Computed values

monoclinic hafnium(IV) oxide, Ba_Hf–V_O center, charge +1, spin 1/2, on the O site with 3 Hf at a mean 2.08 Å, about C1 symmetry, nucleus: Ba with 8 O at 2.40 to 3.35 Å, part of the defect, 2.42 Å from the atom with the most spin
functional: DD-PBE0 on HSE06 geometries
remark: this charge is never the stable one; the isotropic part lacks core polarization
isotropic ¹³⁷Ba hyperfine coupling a: 104 MHz
anisotropic ¹³⁷Ba hyperfine parameter b (A∥ = a + 2b): 41.8 MHz